compound, symmetry, method, wavelength (dip in reflectance) [nm], reflectance (dip in reflectance) [%]
Ag4CuMg3, "I4/mmm, tetragonal", DFT (r2SCAN), 520, 57